Simulation summary

1. amorphous form of In₂O₃, In atom (bonded to 6 O; 3.97 Å from the defect) at an O vacancy holding two H (charge 0; as two H on metals; the missing O was bonded to 4 In; nearest metals In at 2.0 Å, In at 2.2 Å, In at 2.3 Å, In at 2.6 Å and In at 3.7 Å): r²SCAN (remark: such values missed their lab check, which had only other elements; a learned potential made the glass) quadrupole coupling constant C_Q of ¹¹⁵In -116 MHz, quadrupolar asymmetry parameter ηQ 0.68
2. non-crystalline InGaZnO₄ formed by cooling at 3 kelvin per picosecond, In atom (bonded to 5 O; 3.88 Å from the defect) at an O vacancy holding one H (charge +1; as H on metal; the missing O was bonded to 1 In, 1 Ga and 2 Zn; nearest metals Zn at 1.7 Å, Zn at 1.8 Å, Ga at 2.1 Å, In at 3.0 Å and Zn at 3.2 Å): HSE06 on r2SCAN geometries (remark: such values missed their lab check, which had only other elements; a learned potential made the glass; includes a lasting rearrangement of the glass) quadrupole coupling constant C_Q of ¹¹⁵In 99 MHz
3. a-In–Ga–Zn–O with cation ratio In:Ga:Zn = 2:2:1, In atom (bonded to 6 O; 2.86 Å from the defect) at interstitial H (charge +1; as a hydroxyl; nearest metals In at 2.6 Å, In at 2.8 Å, In at 2.9 Å, In at 3.0 Å and Ga at 3.1 Å): HSE06 on r2SCAN geometries (remark: such values missed their lab check, which had only other elements; a learned potential made the glass) quadrupole coupling constant C_Q of ¹¹⁵In -252 MHz
4. amorphous In-Ga oxide (In:Ga = 2:1), In atom (bonded to 6 O at 2.08 to 2.35 Å) (the lower in coupling of 2 such), defect-free, quenched sample 2: HSE06 on r2SCAN geometries (remark: such values missed their lab check, which had only other elements; a learned potential made the glass) quadrupole coupling constant C_Q of ¹¹⁵In 207 MHz
5. a-In–Ga–Zn–O with cation ratio In:Ga:Zn = 4:1:1, In atom (bonded to 5 O at 2.01 to 2.25 Å), pristine, quenched model 1: r²SCAN (remark: such values missed their lab check, which had only other elements; a learned potential made the glass; the sign means little, as η is near 1) quadrupole coupling constant C_Q of ¹¹⁵In -329 MHz, quadrupolar asymmetry parameter ηQ 0.94
6. amorphous In-Ga mixed oxide with a molar In-to-Ga ratio of 3:1, In atom (bonded to 6 O at 2.07 to 2.40 Å), pristine, quenched model 3: r²SCAN (remark: such values missed their lab check, which had only other elements; a learned potential made the glass) quadrupole coupling constant C_Q of ¹¹⁵In 205 MHz, quadrupolar asymmetry parameter ηQ 0.64
7. a-In–Ga–Zn–O with cation ratio In:Ga:Zn = 2:1:2, In atom (bonded to 5 O at 2.05 to 2.29 Å), pristine, quenched model 1: LAK on r2SCAN geometries (remark: such values missed their lab check, which had only other elements; a learned potential made the glass) quadrupole coupling constant C_Q of ¹¹⁵In -164 MHz
8. a-In–Ga–Zn–O with cation ratio In:Ga:Zn = 3:1:2, In atom (bonded to 6 O; 3.45 Å from the defect) at interstitial H (charge -1; as a hydroxyl; nearest metals Zn at 2.3 Å, Zn at 2.5 Å, In at 2.6 Å, In at 2.6 Å and In at 2.9 Å): LAK on r2SCAN geometries (remark: such values missed their lab check, which had only other elements; a learned potential made the glass; it may ionize in a larger cell; metals trap two of the electrons, and in HSE06 such forms are almost never as stable as charge +1) quadrupole coupling constant C_Q of ¹¹⁵In -192 MHz
9. amorphous In-Zn mixed oxide with a molar In-to-Zn ratio of 1:5, In atom (bonded to 5 O; 3.91 Å from the defect) at interstitial H (charge -1; as H on metal; nearest metals Zn at 1.7 Å, Zn at 1.7 Å, In at 2.7 Å, In at 3.0 Å and Zn at 3.0 Å): r²SCAN (remark: such values missed their lab check, which had only other elements; a learned potential made the glass; usually not the lowest form at this charge) quadrupole coupling constant C_Q of ¹¹⁵In 102 MHz, quadrupolar asymmetry parameter ηQ 0.82
10. amorphous In-Zn oxide (In:Zn = 2:1), In atom (bonded to 6 O at 2.09 to 2.33 Å), defect-free, quenched sample 2: r²SCAN (remark: such values missed their lab check, which had only other elements; a learned potential made the glass) quadrupole coupling constant C_Q of ¹¹⁵In -125 MHz, quadrupolar asymmetry parameter ηQ 0.59
11. amorphous In-Ga-Zn oxide (In:Ga:Zn = 10:1:1), In atom (bonded to 5 O at 2.03 to 2.23 Å), defect-free, quenched sample 4: HSE06 on r2SCAN geometries (remark: such values missed their lab check, which had only other elements; a learned potential made the glass) quadrupole coupling constant C_Q of ¹¹⁵In 89 MHz
12. a-In–Ga–Zn–O with cation ratio In:Ga:Zn = 5:1:3, In atom (bonded to 5 O at 2.05 to 2.23 Å), pristine, quenched model 3: r2SCAN with semicore states (remark: such values missed their lab check, which had only other elements; a learned potential made the glass) quadrupole coupling constant C_Q of ¹¹⁵In -191 MHz
13. a-In–Ga–Zn–O with cation ratio In:Ga:Zn = 2:1:1, In atom (bonded to 5 O and 1 H; to 5 O without the defect; 1.88 Å from the defect) at interstitial H (charge -1; as H on metal; nearest metals In at 1.8 Å, In at 1.9 Å, Ga at 2.8 Å, In at 3.4 Å and Ga at 3.5 Å): LAK on r2SCAN geometries (remark: such values missed their lab check, which had only other elements; a learned potential made the glass; usually not the lowest form at this charge) quadrupole coupling constant C_Q of ¹¹⁵In 61 MHz
14. amorphous In-Zn mixed oxide with a molar In-to-Zn ratio of 1:3, In atom (with a share of the trapped electrons; neighbours O at 2.17, 2.22, 2.24 and 2.52 Å; nearest metal Zn at 2.82 Å; 1.39 Å from the defect) at an O vacancy (charge 0; the missing O was bonded to 2 In and 2 Zn; nearest metals In at 1.4 Å, Zn at 2.1 Å, In at 2.7 Å, Zn at 3.2 Å and Zn at 3.3 Å): LAK on r2SCAN geometries (remark: such values missed their lab check, which had only other elements; a learned potential made the glass; includes a lasting rearrangement of the glass) quadrupole coupling constant C_Q of ¹¹⁵In -264 MHz, quadrupolar asymmetry parameter ηQ 0.46
15. amorphous In-Ga-Zn oxide (In:Ga:Zn = 3:1:1), In atom (bonded to 5 O at 2.05 to 2.20 Å), defect-free, quenched sample 2: LAK on r2SCAN geometries (remark: such values missed their lab check, which had only other elements; a learned potential made the glass) quadrupole coupling constant C_Q of ¹¹⁵In -156 MHz